First-principles data

Task: estimate the r2SCAN+rVV10 result for Ba2TeSe3 (space group P1, #1).
Answer: density 5.07 g/cm³ and cohesive energy 4.07 eV/atom